Hf2TiAl (space group Fm-3m) by MN12-SX -> net magnetization 0.7 μ_B/atom
Ca2HfVSb4 (space group P2/m), on the lattice of Ca2HfZrSb4 by DFT-HSE06 -> net magnetization 0.2 μ_B/atom
RuAg4 (space group R-3m), on the lattice of RuPt4 by PBEsol+SOC (remark: doubtful) -> net magnetization 0.1 μ_B/atom
D022 VPd3 (space group I4/mmm), +1.5% shear strain between [100] and [001] by r²SCAN+rVV10 -> net magnetization 0.3 μ_B/atom